## AlN, Ga–N complex (Ga_{Al}–N_{i}), charge -3, atom: N with 5 Al at 1.77 to 2.03 Å, part of the defect
DFT (r2SCAN) results
ground-state q_Bader(N): -2.39 e
defect-induced change in the Bader charge on nitrogen: 0.02 e

## Os (space group P63/mmc), interstitial N at the I2 stacking fault on (0001)
DFT (r2SCAN) results
Q_Bader(N), lowest-energy fault site: -1.24 e
nearest-neighbour distance of N at the lowest-energy site in the fault: 2.061 Å
nitrogen Bader net charge away from the fault (bulk-like site): -1.12 e
nearest-neighbor distance of N far from the fault: 1.861 Å
defect relaxation volume away from the fault, in the bulk-like region: 10.2 Å³

## low-cristobalite SiO2 (101) facet terminated by single silanols at 4.9/nm², N atom (in CH6AlN2; bonded to 2 H and N, and to Si of the surface) of the adsorbed product of the step O-AlMe2* + N2H4 → O-AlMe(NHNH2)* + CH4 (earlier: AlMe3 monomer binds at O-H and loses Me as CH4), surface coverage 0.61 nm⁻²
r2SCAN on r2SCAN+rVV10 geometries results
remark: the product may have lower forms
ground-state partial charge on N from Bader analysis: -0.94 e
Bader charge on N in the core-hole state, including the charge of the hole: -1.03 e
Bader electrons gained by the adsorbate upon core-hole creation (overestimates the charge transfer): 0.16

## bare Cu(111), N atom (in a molecule with no bond to the surface; bonded to H and 2 C) of intact adsorbed pyrrole, coverage 1.14 per nm²
r2SCAN on r2SCAN+rVV10 geometries results
remark: a charge-transfer final state, so the main line may lie higher
Bader charge on N in the core-hole state, including the charge of the hole: -1.31 e
Bader electrons gained by the adsorbate upon core-hole creation (overestimates the charge transfer): 0.55

## GaN(10-10), with one F on each top Ga and one H on each top N, surface N atom (bonded to 3 Ga; accepting an H bond from N; 1.6 Å below the adsorbate-free surface's top heavy atom) beside reacted Hf(NMe2)4 (turned into C8H25HfN4 (with H from the slab, on F)), surface coverage 1.01 nm⁻²
r2SCAN on r2SCAN+rVV10 geometries results
remark: other products may be lower
ground-state partial charge on N from Bader analysis: -1.57 e
Bader charge on N in the core-hole state, including the charge of the hole: -1.30 e

## h-BN, Be–N complex (BeB–NB), at the experimental lattice parameters, charge state -1
DFT (r2SCAN) results
Bader effective charge of an individual N atom at a distance of 0.8 Å from the defect center: -1.43 e
Bader effective charge of an individual N atom at a distance of 1.3 Å from the defect center: -0.02 e
Bader effective charge of an individual N atom at a distance of 1.9 Å from the defect center: -1.50 e
Bader effective charge of an individual N atom at a distance of 2.0 Å from the defect center: -2.25 e
Bader effective charge of an individual B atom at a distance of 2.1 Å from the defect center: 2.20 e
Bader effective charge of an individual B atom at a distance of 2.2 Å from the defect center: 2.21 e

## bare β-Si3N4 (10-10) surface, surface N atom (bonded to 4 Si; 1.9 Å below the adsorbate-free surface's top heavy atom; one of 3 alike) beside intact adsorbed SiMe3(NMe2), surface coverage 0.76 nm⁻²
r2SCAN on r2SCAN+rVV10 geometries results
remark: a bond of the surface opens
ground-state partial charge on N from Bader analysis: -2.29 e
Bader charge on N in the core-hole state, including the charge of the hole: -1.75 e
spread of the N 1s initial-state shifts across like atoms (highest minus lowest): 0.08 eV

## adsorbate-free Pd(111), N atom (in C6H18N3Ti; bonded to 2 C and Ti, and to Pd of the surface; one of 2 alike) of the adsorbed product of the step Ti(NMe2)4 → Ti(NMe2)3* + NMe2*, surface coverage 0.95 nm⁻²
r2SCAN on r2SCAN+rVV10 geometries results
remark: the product may have lower forms
ground-state partial charge on N from Bader analysis: -1.18 e
Bader charge on N in the core-hole state, including the charge of the hole: -1.18 e
Bader electrons gained by the adsorbate upon core-hole creation (overestimates the charge transfer): 0.72

## bare MgO(100), N atom (in a molecule with no bond to the surface; bonded to 2 C and Hf; one of 3 alike) of intact adsorbed HfCp(NMe2)3, coverage 0.71 per nm²
r2SCAN on r2SCAN+rVV10 geometries results
ground-state partial charge on N from Bader analysis: -1.31 e
Bader charge on N in the core-hole state, including the charge of the hole: -1.21 e
Bader electrons gained by the adsorbate upon core-hole creation (overestimates the charge transfer): 0.11
spread of the N 1s initial-state shifts across like atoms (highest minus lowest): 0.11 eV

## pristine p(2×2)-reconstructed Ge(100) with buckled dimers, N atom (bonded to N and C, and to Ge of the surface) of intact adsorbed benzotriazole, surface coverage 0.78 nm⁻²
r2SCAN on r2SCAN+rVV10 geometries results
ground-state partial charge on N from Bader analysis: -0.75 e

## (111) face of TiN with a full O adlayer, one-third H-capped, occupying the positions of the missing next N layer, N atom (in C12H35HfN4; bonded to H, 2 C and Hf; donating an H bond to O; one of 3 alike) of reacted Hf(NEtMe)4 (turned into C12H35HfN4 (with H3 from the slab, on O)), surface coverage 0.62 nm⁻²
r2SCAN on r2SCAN+rVV10 geometries results
remark: an idealized termination; other products may be lower
ground-state partial charge on N from Bader analysis: -1.29 e
spread of the N 1s initial-state shifts across like atoms (highest minus lowest): 0.12 eV

## tetragonal IrO2 (space group P4_2/mnm), interstitial N atom (N_{i}), lowest-energy site, kick-out configuration with N on the O site, N coordinated by 1 O, host O displaced from lattice sites
DFT (r2SCAN) results
QTAIM atomic charge q(N): -0.27 e
nitrogen atomic volume V from Bader partitioning: 7.9 Å³

## amorphous Si2N2O with 1.7 NH2, 3.4 OH and 3.4 NH per nm², surface N atom (bonded to 2 H and Si, and to Zr of the adsorbate; level with the adsorbate-free surface's top heavy atom; one of 2 alike) beside intact adsorbed ZrCl4, coverage 0.85 per nm²
r2SCAN on r2SCAN+rVV10 geometries results
remark: one small patch, and a learned potential made the glass; the surface is metastable, as it has a lower form
ground-state partial charge on N from Bader analysis: -1.62 e
Bader charge on N in the core-hole state, including the charge of the hole: -1.43 e